formula, symmetry, case, theory, remark, surface energy [J m-2]
KZnSb(11-23), #194, -, r2SCAN meta-GGA, -, 0.5
AgCu2AsTe4(102), #82, -, r2SCAN+rVV10, -, 0.4
Ba2MgAs2, Ibam, (130) surface, r2SCAN+rVV10, -, 0.7
double perovskite Cs2AgAsCl6(111), #225, -, r2SCAN+rVV10, may be polar, 0.5
Ga2PbTe, I-42d, (211) surface, r2SCAN+rVV10, -, 0.5
CaCuAl4(021), #63, -, r2SCAN+rVV10, -, 1.2
TbScTe(100), #129, -, GGA-PBEsol, -, 1.0
FeCoSi(101), #62, -, r2SCAN meta-GGA, -, 1.8